DFT results

compound; symmetry; case; functional; remark; result
orthorhombic Ta3ZnN; Cmcm, #63; -; SevenNet-l3i5 (machine-learned potential); -; heat of formation -0.51 eV atom⁻¹
monoclinic Pb2SnZnTe4; C2/m, #12; -; r²SCAN; -; DOS within ~0.2 eV of EF 0.080 states/eV per atom
orthorhombic Co5Pd2; Immm, #71; nonmagnetic calculation; GAM; doubtful: it includes the strain energy of another functional's geometry; E − E(FM start) 609.3 meV per Co atom
iodide of Millon's base (Hg2NI); -; -; PET-MAD-S 1.6 (machine-learned potential); -; V/N 28.5 Å^3/atom
monoclinic C5H3Cl2HgI2P; C2/c, #15; -; MACE-MPA-0+D3(BJ) (machine-learned potential); -; heat of formation -0.16 eV atom⁻¹
Ga2Al2As3Sb; R3m; -; GW (G₀W₀@HSE06); -; theoretical minimum direct band gap 1.239 eV
tetragonal Nb3B2; P4/mbm, #127; uniaxial ε_[110] = +3%, ε⊥ = 0; r²SCAN; -; "average distance from each atom to its closest neighbor 2.249 Å; shortest Nb nearest-neighbour distance 2.460 Å; d_max from Nb to its first coordination shell 2.866 Å"
orthorhombic Sn3V3C4Ge2; Pmm2, #25; -; PBEsol; -; heat of formation 0.47 eV atom⁻¹
hexagonal carbon disulfide (CS2); P63/mmc, #194; under an applied pressure of 1.5 GPa; rVV10; -; "DOS within ~0.2 eV of EF 0.691 states/eV per atom; relative enthalpy ΔH vs. the P42/mnm polymorph 1397 meV per atom"
hexagonal Mn3N; P6322, #182; -1.6% (10-10) biaxial strain; PBEsol; -; "DOS within ~0.2 eV of EF 1.260 states/eV per atom; spin polarization P close to the Fermi level 16.89 %; maximum local spin moment 1.114 μB; strain energy per atom 6.772 meV per atom; average in-plane normal stress (+ tensile, − compressive) -7.246 GPa"
tetragonal UCuAs2; P4/nmm, #129; -; PBEsol; -; "DOS within ~0.2 eV of EF 1.647 states/eV per atom; spin polarization P close to the Fermi level 81.00 %; maximum local spin moment 1.835 μB"
ZrCo6Ge4Si2; P-6m2; -; PET-OMat-S (machine-learned potential); -; lowest zone-centre optic mode frequency (negative when imaginary) -80.64 cm-1